[PBEsol] MnPtPdSi (space group F-43m, #216), under 4 GPa: unit-cell parameter a = 6.025 angstrom, ρ_calc = 11.68 g/cm³, average nearest-neighbour interatomic distance = 2.609 angstrom, mean distance d_avg of the 8 nearest atoms from the Si site = 2.609 angstrom
[r2SCAN] La₂Hf₂O₅Se₂ (space group I4/mmm, #139), -1.5% equibiaxial strain in (001): unit-cell parameter a = 3.990 angstrom, lattice parameter c = 25.19 angstrom, ρ_calc = 7.227 g/cm³, average nearest-neighbour interatomic distance = 2.294 angstrom, minimum distance from Hf to its nearest neighbors = 1.928 angstrom, first-shell Hf bond distance (max.) = 2.066 angstrom